With DFT (PBE), we obtain for B2 RhAl in Pm-3m an average volume per atom of 13.5 Å³/atom.
With MACE-MPA-0 (machine-learned potential), we obtain for AgPt2BiO4 in I4/mmm, #139 an E_f of -0.53 eV/atom.
Calculations on ScCu2InO4 in P2/m, #10 with DFT (PBEsol) (remark: without LO-TO splitting) yield an ω_max(Γ) of 671 cm^-1.
Calculations on TaVC2 in R-3m with AM05 yield a N(E) within ~0.2 eV of EF of 0.397 states/eV per atom and a mean Fermi velocity ⟨vF⟩ of 5.026 10⁵ m/s.
With optB88-vdW, we obtain for KFeTi2O6 in P4/mmm a N(E) within ~0.2 eV of EF of 0.199 states/eV per atom, a near-EF spin polarization of -91.36 % and a maximum spin magnetic moment on a single atom of 3.778 μ_B.
Calculations on AuCu4Al5 in C2/m, #12 with DFT (r2SCAN) yield a N(E) within ~0.2 eV of EF of 0.202 states/eV per atom.
Calculations on WMnB8 in P2/m, #10 with LAK yield a N(E) within ~0.2 eV of EF of 0.098 states/eV per atom, a near-EF spin polarization of 8.78 % and a maximum spin magnetic moment on a single atom of 0.899 μ_B.
With DFT-LDA, we obtain for HfZrS4 in P-3m1, #164 (+3% biaxial strain in the (0001) plane) (remark: without LO-TO splitting) an ω_max(Γ) of 327 cm^-1.
Calculations on PbSnSbF in Amm2, #38 with DFT-LDA yield a N(E) within ~0.2 eV of EF of 0.417 states/eV per atom and a mean Fermi velocity ⟨vF⟩ of 6.181 10⁵ m/s.
Calculations on RuNiCu2 in R3m, #160 with PW91 (remark: doubtful: it includes the strain energy of another functional's geometry) yield an E_f of 0.13 eV/atom.
Calculations on Sc2Ga2AlN5 in I4mm, #107 with DFT (PBEsol) (remark: doubtful: the gap is so narrow that the bands may be inverted) yield an electron band mass of 0.22 m₀.
Calculations on SrMgFeH6 in F-43m, #216 with DFT (PBE) yield an electron band mass of 0.93 m₀.